Zr₂Rh₂Au (100) surface (P4/mbm), 7.3 Å thin film / DFT-PBEsol (remark: doubtful: the cells may differ in a second way, such as a distortion that only some of them made, so their differences needn't come from the stated change) / electronic density of states near the Fermi level (within about 0.2 eV) 0.787 states/eV per atom
Ca₂GaAl₂ (010) surface (C2/m), 8.9 Å thin film / DFT (LDA) / electronic density of states near the Fermi level (within about 0.2 eV) 0.634 states/eV per atom
Ca₃PdZn₈ (100) surface (C2/m), 4.4 Å thin film / DFT-r2SCAN / electronic density of states near the Fermi level (within about 0.2 eV) 0.555 states/eV per atom
Ru₄Rh₅ (I4/mmm) / DFT-PBEsol / electronic density of states near the Fermi level (within about 0.2 eV) 0.935 states/eV per atom / G_Hill 198.7 GPa / Hill-averaged Young's modulus 492.4 GPa / elastic constant C11 598.0 GPa / elastic constant C12 130.6 GPa / elastic constant C13 215.5 GPa
TaCo₅Al₄ (101) surface (P4/mmm), 8.2 Å thin film / DFT-r2SCAN / electronic density of states near the Fermi level (within about 0.2 eV) 0.456 states/eV per atom / spin polarization P close to the Fermi level 21.90 % / largest local magnetic moment (spin contribution) 1.769 Bohr magnetons
TaMoSe₄ (Pm) / optB86b-vdW / electronic density of states near the Fermi level (within about 0.2 eV) 0.554 states/eV per atom
Hf3Nb2C3N2, (110) film, about 9 Å thick (on the ordered crystal's own axes) / DFT-PBEsol / electronic density of states near the Fermi level (within about 0.2 eV) 0.289 states/eV per atom
W₄Mo₄Cr (010) surface (Fmmm), 9.3 Å thin film / SG4 (remark: doubtful) / electronic density of states near the Fermi level (within about 0.2 eV) 0.677 states/eV per atom